Within RPBE//r²SCAN+rVV10, the reaction Al(HCOO)3* → Al vacancy + Al(HCOO)3(g) at a top Al atom (originally bonded to 3 O and 3 F) on fluorinated α-Al<sub>2</sub>O<sub>3</sub> (0001) surface with an F coverage of 15.3 nm⁻² (periodic surface cell, 1.37 nm² in area) (remark: not checked against measurements) is found to have an etch product desorption energy of 0.13 eV.
A Bi<sub>Zr</sub> center in t-ZrO<sub>2</sub> (using elemental reference phases for the atomic chemical potentials) was studied in rev-vdW-DF2 with HSE06 band edges (remark: not checked against measurements), where its defect formation energy at mid-gap equals 7.45 eV and its energetically most favorable charge state, Fermi level halfway between VBM and CBM equals -1 e.
F on O's site in amorphous Ga-Zn oxide (Ga:Zn = 1:2) (at an O site originally bonded to Ga at 1.85 Å, Zn at 1.97 Å, Zn at 2.02 Å, Zn at 2.12 Å) was studied in r2SCAN meta-GGA (remark: a learned potential made the glass; not checked against measurements; one site in one model), where its transition level (+1/-1) below E<sub>c</sub> equals -0.45 eV.
gaseous Ge(NH2) (name: amidogermanium) was studied in binary-encounter-Bethe (BEB) theory on Hartree-Fock orbitals with an ωB97M-V threshold (remark: not checked against measurements), where its total ionisation cross section σ<sub>ion</sub> for 8 eV electrons equals 0.353 Å², its total ionisation cross section σ<sub>ion</sub> for 10 eV electrons equals 0.903 Å², its total ionisation cross section σ<sub>ion</sub> for 12 eV electrons equals 1.51 Å², its total ionisation cross section σ<sub>ion</sub> for 15 eV electrons equals 2.61 Å², its total ionisation cross section σ<sub>ion</sub> for 20 eV electrons equals 4.00 Å² and its total ionisation cross section σ<sub>ion</sub> for 30 eV electrons equals 5.73 Å².